{"compound": "ZrTa2Al4 intermetallic", "space_group": "I4/mmm", "method": "AM05", "near-Fermi-level density of states (DOS, window half-width ≈ 0.2 eV) [states/eV per atom]": 0.318}
{"compound": "tantalum vanadium molybdenum oxide (TaV2MoO6)", "space_group": "R3", "system": "+1.6% biaxial strain in the (0001) plane, other dimensions held", "method": "DFT (PBEsol)", "near-Fermi-level density of states (DOS, window half-width ≈ 0.2 eV) [states/eV per atom]": 0.438, "spin polarization P close to the Fermi level [%]": 72.65, "highest spin magnetic moment among all atomic sites [Bohr magnetons]": 1.390}